Computed values

1. TiO2(CO2)2 in P-1, #2: r2SCAN+rVV10 E_form -2.00 eV atom⁻¹
2. ScMgCCl in P6_3mc, #186: r2SCAN E_form -1.12 eV atom⁻¹